First-principles data

HSE06+D3 gives a sheet of HfPt3S8 [C2/m] (2L) a calculated Eg of 1.84 eV.
DFT-LDA predicts that I(Se) (site 2 of 3) in α-As2Se3 (on 1 of 24 sublattice sites) has a net spin magnetic moment per cell of 1 Bohr magnetons and a highest spin magnetic moment among all atomic sites of 0.515 Bohr magnetons.
HSE06+D3(BJ) predicts that Bi4OSTe4 [P2/m] has an electron band mass of 0.07 m_0.
r²SCAN+SOC predicts that S5Sc8SeSn2 [Immm] has a DOS near EF (about ±0.4 eV) of 0.436 states/eV per atom.